DFT results

## RuPt (space group R-3m), (11-20) surface, 6.8 Å film
DFT (PBEsol) results
surface formation energy: 2.71 J/m^2

## Ti3GaC (space group P4/mbm), (100) surface, 5.8 Å film
hybrid DFT (HSE06) results
remark: doubtful: it includes the strain energy of another functional's geometry
surface formation energy: 2.41 J/m^2

## YGaAl2 (space group P4/mmm), neutral Ga vacancy, 32-atom cell
BEEF-vdW results
density of states within about 0.4 eV of the Fermi energy: 0.385 states/eV per atom

## monoclinic Pt4NiCu5 (space group #12)
EAM (force field) results
G_H: 48.34 GPa
E_VRH: 133.0 GPa
Poisson's ratio from the Hill-averaged bulk and shear moduli: 0.376
v_L (polycrystal): 3.948 km s⁻¹
polycrystalline transverse sound velocity: 1.762 km s⁻¹
Debye temperature from elastic wave velocities: 256.2 K

## (010) orthorhombic Ti3Ir surface (space group #71), 4.4-Å-thick slab
HSE03 results
density of states within about 0.2 eV of the Fermi energy: 1.434 states/eV per atom

## β-Mn-type Mo3Al2C, Nb-for-Mo substitution, 1 in every 12 substituted
hybrid DFT (HSE06) results
remark: doubtful: the cells may differ in a second way, such as a distortion that only some of them made, so their differences needn't come from the stated change
substitution energy E_sub: -1.04 eV

## tetragonal Mg2Zn2Al (space group #127)
hybrid DFT (HSE06) results
calculated band gap: 0.00 eV

## tetragonal NpOI (space group #129)
sX-LDA results
magnetization M: 1.33 μB per atom